First-principles data

crystal; symmetry; method; result
KInIBr; P4/mmm, tetragonal; DFT (PBE); "calculated density 3.62 g/cm3; energy above the lowest-energy combination of other phases 22 meV/atom; cohesive energy (E_coh) 2.57 eV per atom"
NaMg(CN2)(N3); P21/m; DFT (r2SCAN); "calculated density 2.23 g/cm3; energy above the lowest-energy combination of other phases 51 meV/atom; cohesive energy (E_coh) 4.71 eV per atom"
Cs3Al2F9; P-6m2, hexagonal; DFT (r2SCAN); "calculated density 2.05 g/cm3; energy above the lowest-energy combination of other phases 42 meV/atom; cohesive energy (E_coh) 4.75 eV per atom"
ordered BaMnAs0.5P1.5; Imm2, orthorhombic; DFT (r2SCAN); "calculated density 4.80 g/cm3; energy above the lowest-energy combination of other phases 61 meV/atom; cohesive energy (E_coh) 3.92 eV per atom"
lithium aluminum telluride (LiAlTe2); P3m1, trigonal; DFT (r2SCAN); "calculated density 4.00 g/cm3; energy above the lowest-energy combination of other phases 117 meV/atom; cohesive energy (E_coh) 3.17 eV per atom"
BeCN2; P42/mmc; DFT (r2SCAN); "calculated density 1.44 g/cm3; cohesive energy (E_coh) 5.78 eV per atom"
VReFe2; F-43m, cubic; DFT (r2SCAN); "calculated density 11.33 g/cm3; energy above the lowest-energy combination of other phases 215 meV/atom; cohesive energy (E_coh) 5.39 eV per atom; N(EF) 0.95 per eV per atom"
PtCOCl2; P-1, triclinic; r²SCAN+D4; "calculated density 4.48 g/cm3; energy above the lowest-energy combination of other phases 53 meV/atom"
BaCrF4; I4/mcm, tetragonal; DFT (PBE); "calculated density 4.20 g/cm3; cohesive energy (E_coh) 4.86 eV per atom"
V3Ir5; Amm2, orthorhombic; DFT (PBE); "calculated density 16.54 g/cm3; energy above the lowest-energy combination of other phases 22 meV/atom; cohesive energy (E_coh) 7.10 eV per atom; N(EF) 0.79 per eV per atom"
CsCl-type LaZn; -; DFT (PBE); "calculated density 6.36 g/cm3; energy above the lowest-energy combination of other phases -30 meV/atom; cohesive energy (E_coh) 2.99 eV per atom; N(EF) 1.07 per eV per atom"
Y2MnFeO6; P31m, trigonal; r²SCAN+U; "calculated density 5.12 g/cm3; energy above the lowest-energy combination of other phases 13 meV/atom"